Computed values

orthorhombic GaAlAsP [Pmm2, No. 25] / B3LYP / calculated E_g^dir 2.685 eV
HfIr2NiSi4 [Pm] / DFT (PBE) / atomic volume 15 Å³ per atom
Ti4CN [I-4m2], +2% uniaxial strain along [100], other dimensions held / PET-MAD-S 1.6 (machine-learned potential) / ΔE vs. the undeformed cell 5.579 meV per atom / σ_uniaxial (tensile > 0) 6.892 GPa
2H-aluminum nitride, -2.4% biaxial strain parallel to (10-10) / DFT (PBE) / ε_s 9; vs observed: unstrained AlN (P63mc): static permittivity 8.9
hexagonal GaAl2BN4 [P-6m2, No. 187], at p = 1 GPa / PBE+D3(BJ) / calculated E_g^dir 1.939 eV
calcite-type manganese carbonate, ε = +1% along [11-20], all other strain components zero / DFT (PBEsol) / average nearest-neighbor distance 1.468 Å / shortest bond length from Mn to its first coordination sphere 2.166 Å / maximum distance from Mn to its first-shell neighbors 2.183 Å
cubic CdCuAl4O8 [F-43m, No. 216] / DFT (r2SCAN) / magnetization M 0.1 μB/atom
ScPbPI2 [P-6m2] / HSEsol / calculated electronic band gap 1.3 eV
rhombohedral TiFeCl6 [R3, No. 146] / DFT-LDA / largest local magnetic moment (spin contribution) 3.387 μ_B
orthorhombic AuScHf2O6 [Pmm2, No. 25] / DFT-LDA / reciprocal of the direction-averaged inverse hole effective mass 1.872 m_0
monoclinic Ge2SnN4 [P2_1/m, No. 11] / DFT (PBE) / avg. NN distance at the Sn site (4 neighbors) 2.031 Å
trigonal Zn2Sc2S5 [P-3m1, No. 164] / vdW-DF-C09 / reciprocal of the direction-averaged inverse hole effective mass 0.982 m_0 / Hill shear modulus 35.44 GPa / Young's modulus E in the Hill approximation 89.03 GPa / elastic stiffness constant C11 147.8 GPa / elastic stiffness constant C12 43.82 GPa
trigonal PdReSe4 [P3m1, No. 156], at p = 0.5 GPa / rev-vdW-DF2 / lattice parameter a 3.578 Å / lattice parameter c 11.26 Å / density 8.090 g/cm3 / average nearest-neighbor distance 2.525 Å
trigonal ordered CrS0.5Se0.5 [P3m1, No. 156] / DFT (PBEsol) (remark: doubtful) / formation energy per atom -0.1 eV per atom
W2Mo2Se5Te3 [P3m1] / HSE06@PBE / calculated E_g^dir 1.638 eV
cubic perovskite barium zirconate, ε = +2.4% along [111], all other strain components zero / revPBE (remark: doubtful) / reciprocal of the direction-averaged inverse hole effective mass 1.317 m_0